CrOCl, sheet, +1.6% biaxial strain in its plane by LDA (VWN) → magnetic moment 1.00 μB/atom
Ge2SSe, sheet by HSE06@PBE → ionization potential 4.96 eV
Ni2PtRuSi4 (Pm) by DFT-r2SCAN → density of states within about 0.2 eV of the Fermi level 0.342 states/eV per atom
ordered SnS0.875Se0.125 (Fmm2), on the lattice of Pb8S7Se by rev-vdW-DF2 → mean distance to the nearest neighbour 2.616 Å, mean distance from the Sn site to its 5 nearest neighbours 2.928 Å
Ge2O6Sn (C222), at 8 GPa by DFT-PBE → volume 13.0 Å³/atom
BaCaNb2O6 (P4/mmm) by DFT-r2SCAN → bulk modulus 189 GPa
CoIn2Ni (P4/mmm) by PET-OMat-S (machine-learned potential) → volume 15.5 Å³/atom
HgCdS2 (P63mc) by PET-OMAD-S (machine-learned potential) → bulk modulus 60 GPa